Simulation summary

wurtzite GaN (P63mc), B on Ga's site next to In on Ga's site, charge +1, C1 symmetry, local vibrational mode: the 8th highest of 9, in a phonon gap / r²SCAN / share of the mode's kinetic energy (on an N 1.55 Å from the defect's B) 0.24 / share of the mode's kinetic energy (on an N 1.51 Å from the defect's B) 0.22 / share of the mode's kinetic energy (on the defect's B) 0.18 / share of the mode's kinetic energy (on an N 1.52 Å from the defect's B) 0.18
ordered Hf<sub>0.5</sub>Zr<sub>0.5</sub>O<sub>2</sub> (#7), N–Ti defect pair (N<sub>O</sub>–Ti<sub>Hf</sub>), polar orthorhombic phase, Hf and Zr in alternate (001) planes, charge +1, at a 3-fold site of O, C1 symmetry, local vibrational mode: the only one, mainly a stretch of O-N / r²SCAN (remark: may lie within the host's longitudinal optical band) / share of the mode's kinetic energy (on the defect's N) 0.52 / share of the mode's kinetic energy (on an O 1.50 Å from the defect's N) 0.35
4H-SiC (P63mc), Si on C's site next to interstitial N, 4H polytype, charge +1, C1 symmetry, local vibrational mode: the 5th highest of 5, in a phonon gap / r²SCAN / share of the mode's kinetic energy (on a Si 1.69 Å from the defect's N, the higher in share of 2 such) 0.19 / share of the mode's kinetic energy (on the defect's Si) 0.18 / share of the mode's kinetic energy (on a Si 1.69 Å from the defect's N, the lower in share of 2 such) 0.12 / share of the mode's kinetic energy (on a C 2.10 Å from the defect's Si) 0.07 / share of the mode's kinetic energy (on a Si 2.18 Å from the defect's Si) 0.05 / share of the mode's kinetic energy (on a nearby C) 0.04
diamond-cubic Ge, P–O defect pair (P<sub>Ge</sub>–O<sub>i</sub>), at the measured lattice, charge +1, Cs symmetry, local vibrational mode: the 4th highest of 4, an asymmetric Ge-P-Ge stretch / r²SCAN / share of the mode's kinetic energy (on the defect's P) 0.80 / share of the mode's kinetic energy (on a Ge 2.39 Å from the defect's P, the higher in share of 2 such) 0.08 / share of the mode's kinetic energy (on a Ge 2.39 Å from the defect's P, the lower in share of 2 such) 0.08 / angle of the motion from a ⟨110⟩ direction (for the defect's P) 0 degrees
m-HfO<sub>2</sub>, La–H defect pair (La<sub>Hf</sub>–H<sub>i</sub>), charge +1, C1 symmetry, local vibrational mode: the 2nd highest of 2, a bend or wag of H across its bond to O / r²SCAN / share of the mode's kinetic energy (on the defect's H) 0.83 / share of the mode's kinetic energy (on an O 0.98 Å from the defect's H) 0.07
cubic Y2O3 (Ia-3), interstitial H next to interstitial O, charge -1, C1 symmetry, local vibrational mode: the highest of 5, mainly a stretch of O-H / r²SCAN / share of the mode's kinetic energy (on the defect's H) 0.92 / share of the mode's kinetic energy (on the defect's O) 0.07 / angle of the motion from a ⟨110⟩ direction (for the defect's H) 25 degrees
quartz-type GeO<sub>2</sub>, P–vacancy defect pair (P<sub>Ge</sub>–V<sub>O</sub>), charge -1, C1 symmetry, local vibrational mode: the highest of 7, mainly a stretch of O-P / r²SCAN / share of the mode's kinetic energy (on an O 1.48 Å from the defect's P) 0.56 / share of the mode's kinetic energy (on the defect's P) 0.41 / angle of the motion from the c axis (for the defect's P) 80 degrees
h-BN (#194), Mg–H defect pair (Mg<sub>B</sub>–H<sub>i</sub>), at the measured lattice, charge +1, C1 but nearly Cs symmetry, local vibrational mode: the only one, mainly a stretch of N-H / r²SCAN / share of the mode's kinetic energy (on the defect's H) 0.93 / share of the mode's kinetic energy (on an N 1.02 Å from the defect's H) 0.07 / angle of the motion from the c axis (for the defect's H) 59 degrees